Simulation summary

1. Hg2GeSiAs4 (I-4), (114) surface: r²SCAN+rVV10 E_surf 0.7 J/m2
2. chalcopyrite-type LiPN₂, (101)-oriented surface: r²SCAN+rVV10 (remark: may be polar) E_surf 2.6 J/m2
3. Sr2Zr7O16 (R-3), (11-23) surface: r2SCAN E_surf 0.9 J/m2
4. NiFe₈ (#139), (100)-oriented surface: r2SCAN E_surf 2.6 J/m2